Calculated properties

Q: What does rev-vdW-DF2 give for the band of the Si-O stretch of OH bonded to Si (mixed with the motion of the slab's own bonds; one mode per cell) at the reacting site before the step O-H* + SiMe3(NMe2) → O-SiMe3* + HNMe2 on α-cristobalite SiO2(101) with 2.4 OSiMe3 and 2.4 OH per nm² (1.6 nm² cell) (remark: not checked against measurements; one of several forms of this termination)?
A: The infrared band strength per cell for out-of-plane polarisation is 10 km/mol.